## tetragonal AlCa$_2$Sr [#123], (110) surface plane, 5.3 Å slab
DFT-LDA results
surface energy γ: 0.7 J/m²

## monoclinic MoN$_3$Y [#11], (010) surface plane, 7.3 Å slab
DFT-LDA results
remark: doubtful: it includes the strain energy of another functional's geometry
surface energy γ: 1.4 J/m²

## orthorhombic AlCo$_6$Fe$_5$ [#71], (001) surface plane, 17.9 Å slab
PET-OMat-S (machine-learned potential) results
surface energy γ: 2.4 J/m²

## BaSrCuGe [R3m], (11-20) surface, 10.8 Å film
optB88-vdW results
remark: doubtful: it includes the strain energy of another functional's geometry
surface energy γ: 0.6 J/m²